Simulation summary

r2SCAN meta-GGA run on orthorhombic CaNpO8Zr2 in Cmmm finished: ΔE_f = -3.42 eV/atom
r2SCAN meta-GGA run on tetragonal Co9MnNb2 in P4/mmm finished: ΔE_f = 0.03 eV/atom
r2SCAN meta-GGA run on trigonal CaILuO6 in P-31c finished: ΔE_f = -2.06 eV/atom
r2SCAN meta-GGA run on tetragonal MgOY2Zr in P4/mmm finished: ΔE_f = -1.20 eV/atom
r²SCAN+rVV10 run on tetragonal AgBi2Ca in P4/mmm finished: ΔE_f = -0.38 eV/atom
r2SCAN meta-GGA run on hexagonal La3Mg2Pt3 in P6_3/mcm finished: ΔE_f = -0.98 eV/atom
r2SCAN meta-GGA run on LaSe2F in C2/m finished: ΔE_f = -2.45 eV/atom
r²SCAN+rVV10 run on orthorhombic Sn2Te4Y in Cmcm finished: ΔE_f = -0.68 eV/atom
r2SCAN meta-GGA run on monoclinic ordered Rb0.5K0.5O2 in C2/m finished: ΔE_f = -0.94 eV/atom
r²SCAN+U+rVV10 run on monoclinic Br8NaV2 in C2/m finished: ΔE_f = -0.98 eV/atom
r2SCAN meta-GGA run on tetragonal AgNi2Ti2 in P4/mbm finished: ΔE_f = -0.28 eV/atom
r²SCAN+U run on cubic Cl6Hg2KU in Fm-3m finished: ΔE_f = -1.52 eV/atom
r2SCAN meta-GGA run on Fe3AlGe in R-3m finished: ΔE_f = -0.07 eV/atom
r²SCAN+rVV10 run on SrSb in P63/mmc finished: ΔE_f = -1.14 eV/atom
r2SCAN meta-GGA run on rhombohedral AgF6Na2Pb in R3 finished: ΔE_f = -2.30 eV/atom
r2SCAN meta-GGA run on cubic GaMgPtRu in F-43m finished: ΔE_f = -0.55 eV/atom
r2SCAN meta-GGA run on orthorhombic Mg2NiZn in Imm2 finished: ΔE_f = -0.12 eV/atom
r2SCAN meta-GGA run on tetragonal TmZn12 in I4/mmm finished: ΔE_f = -0.20 eV/atom
r²SCAN+U run on LiCu2MnCl6 in C2/c finished: ΔE_f = -1.23 eV/atom
r2SCAN meta-GGA run on Sr2MgPd3Zn4 in P-4m2 finished: ΔE_f = -0.48 eV/atom
r2SCAN meta-GGA run on tetragonal Au5Mg3 in P4/mmm finished: ΔE_f = -0.51 eV/atom
r2SCAN meta-GGA run on trigonal Cr2KO8Pr in P-3m1 finished: ΔE_f = -2.34 eV/atom
r²SCAN+U run on monoclinic BaO9Pu2Rb3 in Cm finished: ΔE_f = -2.46 eV/atom
r2SCAN meta-GGA run on Hf2Ru5ZnB2 in P4/mbm finished: ΔE_f = -0.60 eV/atom
r2SCAN meta-GGA run on tetragonal La2Ni3PtSb4 in P-4m2 finished: ΔE_f = -0.80 eV/atom
r2SCAN meta-GGA run on NiPd4ZnGa2 in P4/mmm finished: ΔE_f = -0.49 eV/atom
r2SCAN meta-GGA run on cubic InO6RhSr2 in Fm-3m finished: ΔE_f = -1.99 eV/atom
r2SCAN meta-GGA run on LaFeSi2 in P21/m finished: ΔE_f = -0.57 eV/atom
r2SCAN meta-GGA run on monoclinic Cr2Ga2V3 in C2/m finished: ΔE_f = -0.13 eV/atom
r2SCAN meta-GGA run on trigonal Cu3Ga2Hf2Ni in P3m1 finished: ΔE_f = -0.40 eV/atom
r²SCAN+rVV10 run on tetragonal ordered SrTe0.8Se0.2 in I4/mmm finished: ΔE_f = -2.09 eV/atom
r2SCAN meta-GGA run on rhombohedral Hg2O6PbTe in R-3 finished: ΔE_f = -0.85 eV/atom